DFT results

1. a-SiOCN (11 at.% H, Si40O40N18C10H14 supercell), reaction Si-C + HCl → Si-Cl + H-C of one molecule with one Si-C bond, single site chosen for a low-energy transition state: bond length 1.98 Å, Si under attack with 3 O and 1 C neighbors, departing C with 2 H and 2 Si neighbors and angles to the bond of 101°, 102° and 140°: r²SCAN+rVV10 (remark: this method missed its lab check on reaction energies; the glass is a bond-switching model; includes a lasting rearrangement of the glass) Gibbs free energy of reaction at 25 °C with each gas at 1 bar -2.18 eV, Gibbs free energy of reaction at 400 °C with each gas at 1 bar -1.64 eV, Gibbs free energy of reaction at 900 °C with each gas at 1 bar -0.93 eV